Computed values

According to r2SCAN, LaB₂C₂ [P4/mbm, tetragonal] has a B0 of 169 GPa. At the r2SCAN level, GdYAl₄ [F4̄3m, cubic] shows a computed bandgap energy of 0.00 eV. According to PBE, Cs₂CeF₆ [Fm3̄m, cubic] has a volume of 25.3 Å3/atom. According to PBE, Ta₅In [P4/mmm, tetragonal] has a formation energy from the elements of 0.04 eV per atom. According to r2SCAN, UB₂C [R3̄m, rhombohedral] has a formation energy from the elements of -0.49 eV per atom. According to r2SCAN, Ba₇Al₁₀ [R3̄m, rhombohedral] has a formation energy from the elements of -0.30 eV per atom. At the r2SCAN level, TlYTe₂ [R3̄m, rhombohedral] shows a shear modulus of elasticity of 21 GPa and a Young's modulus E of 51 GPa. According to spin-polarised G0W0 from r²SCAN (with PBE+U's spin-orbit coupling added), cubic Rb₂KFeF₆ (start: r²SCAN) has a r2SCAN+G0W0 band gap with SOC of 6.69 eV, a conduction band edge spin splitting (r2SCAN+G0W0 with SOC) of 1.66 eV and a spin-orbit-corrected offset of the lowest empty d level above EC in single-shot GW starting from r2SCAN of 0.00 eV.